DFT results

## La3Co2C2N3 in I4/mmm
r2SCAN meta-GGA results
mean imaginary dielectric constant ε₂ due to interband transitions at wavelengths of 800 to 2500 nm: 8.2

## Sc3IrB7 in Cmcm
r2SCAN meta-GGA results
mean imaginary dielectric constant ε₂ due to interband transitions at wavelengths of 800 to 2500 nm: 25

## RhLaAs in I41md
r2SCAN meta-GGA results
mean imaginary dielectric constant ε₂ due to interband transitions at wavelengths of 800 to 2500 nm: 20

## Nb2AsP in Imm2
r2SCAN meta-GGA results
mean imaginary dielectric constant ε₂ due to interband transitions at wavelengths of 800 to 2500 nm: 28

## Ga4Co5Mn in P4/mmm
r2SCAN meta-GGA results
mean imaginary dielectric constant ε₂ due to interband transitions at wavelengths of 800 to 2500 nm: 25

## Zn2Au8Si in Immm
r2SCAN meta-GGA results
mean imaginary dielectric constant ε₂ due to interband transitions at wavelengths of 800 to 2500 nm: 39

## Sc4NiRu2Sn in R-3m
r2SCAN meta-GGA results
mean imaginary dielectric constant ε₂ due to interband transitions at wavelengths of 800 to 2500 nm: 41

## Zr5Si3P in P63/mcm
r2SCAN meta-GGA results
mean imaginary dielectric constant ε₂ due to interband transitions at wavelengths of 800 to 2500 nm: 29